Formula  Space group  Method  Result
Ba2PtAuZn6  Fm-3m  DFT (r2SCAN)  average Bader charge of Ba 1.19 e; average Bader charge of Pt -1.42 e; average Bader charge of Au -1.31 e; average Bader charge of Zn 0.06 e
LiSrInAs2  C2/m  r2SCAN+rVV10  hole eff. mass (9° from [10−1]) 0.13 m₀; hole effective mass mh* at 22° from the (001) normal 0.64 m₀; b-axis hole effective mass 2.8 m₀
CoN2F2  P-3m1  r2SCAN+rVV10 shifted to the HSE06 gap  E_onset (direct absorption, α = 1/μm) 6.35 eV; calculated offset of the absorption onset above the band gap 1.14 eV; E_onset (direct absorption, α = 10/μm) 7.79 eV; α_dir(589 nm) 0.00 per μm; theoretical maximum power conversion efficiency of a 0.5 μm thick solar cell from direct absorption 0.0 %
Ti3Mo2Co  P4/mmm  DFT (r2SCAN)  heat of formation -0.14 eV atom⁻¹